Computed values

| Crystal | Case | Theory | Remark | net atomic charge of Ni from Bader analysis [e] | net spin moment [Bohr magnetons] |
|---|---|---|---|---|---|
| extra Ni atom in porous organosilicate glass (SiCOH) with two methyl groups to three Si | q = 0, average of the lowest-energy sites of the cells | r2SCAN | the glass is a bond-switching model | 0.09 | 0.0 |